Computed values

| Compound | Symmetry | Theory | Result | measured |
|---|---|---|---|---|
| BaB4O7 | #155 | r2SCAN | mass density 3.49 g/cc; energy above the lowest-energy combination of other phases 110 meV per atom; cohesive energy per atom 6.59 eV per atom | BaB4O7 (monoclinic, P21/c): density = 3.57 g/cm³ (single crystal) |
| AcBi2 intermetallic | #12 | r2SCAN+rVV10 | mass density 10.02 g/cc; energy above the lowest-energy combination of other phases 7 meV per atom; cohesive energy per atom 3.83 eV per atom; electronic density of states at the Fermi level N(EF) 0.38 per eV per atom | - |
| BAsO3 | Pa-3 | r2SCAN | mass density 3.72 g/cc; cohesive energy per atom 5.39 eV per atom | - |
| CuB2P5 | #121 | r2SCAN | mass density 3.50 g/cc; energy above the lowest-energy combination of other phases 176 meV per atom; cohesive energy per atom 4.30 eV per atom | - |